DFT results

| Compound | Space group | Case | Functional | Remark | Result |
|---|---|---|---|---|---|
| MnMoO6Te | P21212 | two-dimensional structure, 2 layers | r²SCAN+rVV10 | not the ground state | electron affinity 4.89 eV |
| GdCuCd | P-62m | (10-10) surface, 12.8 Å film | PBEsol | - | work function 3.20 eV |
| Sn2TeSe6 | - | sheet | HLE17 | - | computed widest gap near the Fermi level 0.892 eV; computed gap between filled and empty levels 0.892 eV |
| AgCuIn2TeS3 | Cm | - | PET-MAD-S 1.6 (machine-learned potential) | - | volume 24.8 Å³ per atom |
| Ni3Cu5 | Cmmm | - | AM05 | doubtful: the average over energy may be far from the value at the Fermi level itself, and can even change the other way | density of states within about 0.4 eV of the Fermi level 1.083 states/eV per atom |
| magnesium vanadium chloride MgV2Cl6 | C2/m | two-dimensional structure, 2 layers | r²SCAN+D3(BJ) | not the ground state | ionization energy 5.32 eV |
| V2CS | R-3m | I substituting for S, 1 in 7 | PET-OMAD-S (machine-learned potential) | - | substitution energy 3.09 eV |
| Ba-Cu-Al compound BaCu2Al | R-3m | (10-10) surface plane, 6.2 Å film | MACE-MPA-0 (machine-learned potential) | - | surface energy 0.89 J/m² |
| titanium platinum silicide TiPtSi2 | Pmn21 | - | PBEsol | - | formation energy -0.65 eV per atom |
| magnesium cadmium zinc oxide Mg4CdZnO6 | C2/m | neutral V_Zn defect, 48-atom cell | PBEsol | doubtful: the moment doesn't fit the electron count, so bands are partly filled on this k-mesh | net spin moment of the cell 1.799 μB; largest spin moment on one atom 0.130 μB |
| Ca-In-Bi compound Ca2In2Bi3 | C2/m | (001) surface plane, 10.5 Å film | optB88-vdW | - | density of states within about 0.2 eV of the Fermi level 0.423 states/eV per atom |
| Ba-In-Sn compound Ba3In2Sn3 | Cmcm | - | PBEsol | - | bulk modulus 34 GPa |
| manganese germanide Mn2Ge | I4/mmm | - | PBEsol+DMFT | - | largest lasting moment of a d shell in the paramagnet 2.035 μB; largest instantaneous moment of a d shell 2.712 μB |
| zinc cadmium tin arsenide ZnCdSn2As4 | I-4 | - | r2SCAN | - | energy of mixing from CdSnAs2 and ZnSnAs2 in the I-42d structure 6.544 meV/atom |
| thortveitite-type manganese pyroarsenate | - | (110) surface plane, 10.4 Å film | MACE-MPA-0 (machine-learned potential) | not the ground state | surface energy 0.42 J/m² |
| 211 MAX phase vanadium aluminum carbide | - | Pb_V defect, 25% Pb | PBEsol | doubtful: the cells may differ in a second way, such as a distortion that only some of them made, so their differences needn't come from the stated change | lattice constant a 2.982 Å; lattice constant c 14.52 Å; mean distance from the doped site to its 3 nearest neighbours 2.742 Å; change in volume per atom 19.61 % |
| AuPSe4 | P-1 | Te_Se defect (site 3 of 4), 1 in 24 | r²SCAN+D3(BJ) | - | computed widest gap near the Fermi level 0.962 eV; computed gap between filled and empty levels 0.962 eV |
| palladium antimonide Pd3Sb2 | Ibam | neutral V_Sb defect, 30-atom cell | HSE06 | - | density of states within about 0.4 eV of the Fermi level 0.337 states/eV per atom |
| CSiV3 | Cmcm | - | r2SCAN | - | lattice constant a 3.046 Å; lattice constant b 9.692 Å; lattice constant c 7.759 Å; density 5.594 g/cm³; mean distance to the nearest neighbour 2.105 Å; shortest distance between two atoms 1.993 Å |
| Sc3PdGa2 | P4/mmm | (101) surface, 9.4 Å film | HISS | - | computed band gap 0.00 eV |
| rhombohedral barium titanate | - | Si_Ti defect, 7.14% Si | HSE06 | - | lattice constant a 5.699 Å; lattice constant c 7.003 Å; mean distance from the doped site to its 6 nearest neighbours 2.033 Å; change in volume per atom 1.032 % |
| tantalum chromium sulfide TaCr2S6 | P-31m | - | SCAN+rVV10 | doubtful: the cell and its end members may not have kept one structure | energy of mixing from TaS2 and CrS2 in the P-3m1 structure -271.3 meV/atom |
| Sc-Pd-Ni-Ag compound Sc4PdNi2Ag | R-3m | neutral Sc_Pd defect, 32-atom cell | r2SCAN | - | mean outward shift of the defect site's first shell of neighbours 0.103 Å; largest shift of a host atom 0.169 Å |
| beta-sodium azide | - | (10-10) surface plane, 5.3 Å film | r2SCAN | - | computed band gap 2.21 eV |